[r²SCAN+rVV10] GeTeS glass (atomic ratio Ge:Te:S = 5:47:48) (remark: a learned potential made the glass; this method failed its lab check; its conductivities tend to be low): Allen–Feldman κ at 600 K = 0.151 W/(m·K)
[r²SCAN+rVV10] SnTe9 glass (remark: a learned potential made the glass; this method failed its lab check; its conductivities tend to be low): Allen–Feldman κ at 600 K = 0.149 W/(m·K)